Simulation summary

amorphous indium gallium zinc oxide with an atomic ratio of In:Ga:Zn = 2:1:1, In atom (with a share of the trapped electrons; neighbours O at 2.16, 2.27, 2.35 and 2.45 Å; nearest metal In at 2.91 Å; 2.9 Å from the defect) at interstitial H (charge -1; as a hydroxyl; nearest metals Zn at 2.4 Å, Ga at 2.9 Å, In at 2.9 Å, In at 2.9 Å and In at 3.0 Å) by LAK on r²SCAN geometries (remark: such values missed their lab check, which had only other elements; a learned potential made the glass; it may ionize in a larger cell; metals trap two of the electrons, and in HSE06 such forms are almost never as stable as charge +1) → ¹¹⁵In NMR quadrupolar coupling parameter C_Q -307 MHz, asymmetry parameter of the nuclear quadrupole interaction 0.33
a-InGaZnO4 (cooling rate 3 K/ps), In atom (bonded to 4 O at 2.01 to 2.12 Å), quenched, defect-free, sample ID 2 by r2SCAN (remark: such values missed their lab check, which had only other elements; a learned potential made the glass) → ¹¹⁵In NMR quadrupolar coupling parameter C_Q -297 MHz, asymmetry parameter of the nuclear quadrupole interaction 0.86
amorphous indium gallium zinc oxide with an atomic ratio of In:Ga:Zn = 4:1:1, In atom (bonded to 6 O at 2.06 to 2.43 Å) (the higher in coupling of 2 such), quenched, defect-free, sample ID 3 by r2SCAN (remark: such values missed their lab check, which had only other elements; a learned potential made the glass) → ¹¹⁵In NMR quadrupolar coupling parameter C_Q 317 MHz, asymmetry parameter of the nuclear quadrupole interaction 0.78
amorphous In2O3, In atom (bonded to 5 O at 2.08 to 2.24 Å) (the higher in coupling of 2 such), quenched, defect-free, sample ID 3 by HSE06 on r²SCAN geometries (remark: such values missed their lab check, which had only other elements; a learned potential made the glass) → ¹¹⁵In NMR quadrupolar coupling parameter C_Q 128 MHz
amorphous indium gallium zinc oxide with an atomic ratio of In:Ga:Zn = 10:1:1, In atom (bonded to 4 O; to 5 O without the defect; 2.66 Å from the defect) at an O vacancy holding one H (charge -1; as H on metal; the missing O was bonded to 2 In and 1 Ga; nearest metals Ga at 2.0 Å, In at 2.7 Å, In at 3.0 Å, In at 3.1 Å and In at 3.4 Å) by r2SCAN (remark: such values missed their lab check, which had only other elements; a learned potential made the glass; it may ionize in a larger cell; metals trap two of the electrons, and in HSE06 such forms are almost never as stable as charge +1; includes a lasting rearrangement of the glass; the sign means little, as η is near 1) → ¹¹⁵In NMR quadrupolar coupling parameter C_Q -206 MHz, asymmetry parameter of the nuclear quadrupole interaction 0.94
amorphous indium gallium zinc oxide with an atomic ratio of In:Ga:Zn = 5:1:6, In atom (neighbours O at 2.11, 2.13, 2.15 and 2.25 Å; H at 1.85 Å; nearest metal Ga at 3.20 Å; 1.65 Å from the defect) at an O vacancy holding one H (charge -1; as H on metal; the missing O was bonded to 4 In; nearest metals In at 1.7 Å, In at 2.2 Å, In at 2.3 Å, In at 2.6 Å and In at 3.7 Å) by HSE06 on r²SCAN geometries (remark: such values missed their lab check, which had only other elements; a learned potential made the glass; it may ionize in a larger cell; metals trap two of the electrons, and in HSE06 such forms are almost never as stable as charge +1) → ¹¹⁵In NMR quadrupolar coupling parameter C_Q 361 MHz, asymmetry parameter of the nuclear quadrupole interaction 0.53
amorphous In-Zn oxide (In:Zn = 1:1), In atom (bonded to 6 O; 3.61 Å from the defect) at an O vacancy (charge +2; the missing O was bonded to 1 In and 3 Zn; nearest metals Zn at 2.0 Å, Zn at 2.2 Å, Zn at 2.5 Å, In at 2.6 Å and Zn at 3.4 Å) by LAK on r²SCAN geometries (remark: such values missed their lab check, which had only other elements; a learned potential made the glass) → ¹¹⁵In NMR quadrupolar coupling parameter C_Q 216 MHz
amorphous In-Zn oxide (In:Zn = 5:1), In atom (bonded to 6 O; to 5 O without the defect; 2.59 Å from the defect) at interstitial H (charge -1; as a hydroxyl; nearest metals In at 2.5 Å, In at 2.6 Å, In at 2.6 Å, In at 2.7 Å and In at 3.0 Å) by LAK on r²SCAN geometries (remark: such values missed their lab check, which had only other elements; a learned potential made the glass; it may ionize in a larger cell; metals trap two of the electrons, and in HSE06 such forms are almost never as stable as charge +1; includes a lasting rearrangement of the glass) → ¹¹⁵In NMR quadrupolar coupling parameter C_Q -230 MHz
amorphous In-Ga oxide (In:Ga = 1:1), In atom (bonded to 5 O; 2.77 Å from the defect) at interstitial H (charge -1; as a hydroxyl; nearest metals Ga at 2.5 Å, In at 2.6 Å, In at 2.8 Å, In at 2.9 Å and In at 3.0 Å) by LAK on r²SCAN geometries (remark: such values missed their lab check, which had only other elements; a learned potential made the glass; metals trap two of the electrons, and in HSE06 such forms are almost never as stable as charge +1; includes a lasting rearrangement of the glass; the sign means little, as η is near 1) → ¹¹⁵In NMR quadrupolar coupling parameter C_Q -272 MHz
amorphous In-Ga-Zn oxide (In:Ga:Zn = 3:1:2), In atom (bonded to 6 O; 2.57 Å from the defect) at interstitial H (charge +1; as a hydroxyl; nearest metals Zn at 2.3 Å, Zn at 2.3 Å, Zn at 2.5 Å, In at 2.6 Å and In at 2.7 Å) by HSE06 on r²SCAN geometries (remark: such values missed their lab check, which had only other elements; a learned potential made the glass) → ¹¹⁵In NMR quadrupolar coupling parameter C_Q -170 MHz
a-InGaO (In:Ga = 2:1), In atom (bonded to 5 O; to 6 O without the defect; 3.17 Å from the defect) at interstitial H (charge -1; as a hydroxyl; nearest metals In at 2.5 Å, Ga at 2.5 Å, In at 2.6 Å, In at 2.6 Å and In at 2.9 Å) by LAK on r²SCAN geometries (remark: such values missed their lab check, which had only other elements; a learned potential made the glass; it may ionize in a larger cell; metals trap two of the electrons, and in HSE06 such forms are almost never as stable as charge +1; includes a lasting rearrangement of the glass) → ¹¹⁵In NMR quadrupolar coupling parameter C_Q 195 MHz
amorphous In-Ga-Zn oxide (In:Ga:Zn = 3:1:1), In atom (bonded to 6 O; 3.90 Å from the defect) at interstitial H (charge +1; as a hydroxyl; nearest metals In at 2.5 Å, Ga at 2.6 Å, In at 2.7 Å, In at 2.7 Å and In at 2.8 Å) by HSE06 on r²SCAN geometries (remark: such values missed their lab check, which had only other elements; a learned potential made the glass) → ¹¹⁵In NMR quadrupolar coupling parameter C_Q 192 MHz